PBEsol gives an isolated sheet of AsP5 (remark: doubtful) an electron affinity of 4.2 eV.
OFR2 predicts that the (110) facet of Ta2SnO6 [C2/m, no. 12] (14.1 Å thick film) has an electron affinity of 2.8 eV.
r2SCAN gives the (001) facet of CsMoO3 [P21/m, no. 11] (14.2 Å thick film) an electron affinity of 1.6 eV.
sX-LDA gives the (001) facet of CaTl2Br4 [C2/m, no. 12] (15.8 Å thick film) an electron affinity of 2.8 eV.